Computed values

With DD-PBE0 on HSE06 geometries, we obtain for nitrogen substituting for oxygen neighboring zirconium substituting for aluminum in corundum (Al2O3) (charge -1, spin 1/2, about C1 symmetry, nucleus: Al with 6 O at 1.80 to 2.02 Å, 3.21 Å from the atom with the most spin) (remark: the isotropic part lacks core polarization) an a_iso(²⁷Al) of 8.79 MHz and an axial part b of the aluminum-27 hyperfine interaction (A∥ = A_iso + 2b) of -0.67 MHz.
With PBEsol on HSE06 geometries, we obtain for platinum substituting for aluminum in wurtzite AlN (space group P63mc, No. 186) (charge 0, spin 3/2, about C3v symmetry, nucleus: Al with 4 N at 1.88 to 1.89 Å, 3.14 Å from the atom with the most spin, mean of 3 alike) (remark: the isotropic part lacks core polarization) an a_iso(²⁷Al) of 1.29 MHz and an axial part b of the aluminum-27 hyperfine interaction (A∥ = A_iso + 2b) of 0.54 MHz.